Compound & Case & Theory & Remark & XPS chemical shift of Hf 4f7/2 from the substrate component [eV] \\
\hline
bare, unpassivated (-111) surface of the monoclinic polymorph of HfO2 & surface Hf atom (bonded to 6 O, and to O of the adsorbate; 1.4 Å below the adsorbate-free surface's top heavy atom; one of 2 alike) beside reacted CF3COOH (split into C2F3O2 (on Hf) and H (on O)), adsorbed at an areal density of 0.76/nm² & PBEsol ΔSCF on r²SCAN+rVV10 geometries & its lab check passed, but had no case like this; other products may be lower; less sure for a transition metal in a compound & 0.02 \\